PET-OMAD-S (machine-learned potential) run on wurtzite ZnS, started as wurtzite finished: E − E(P63mc, form 1) = 1.95 meV/atom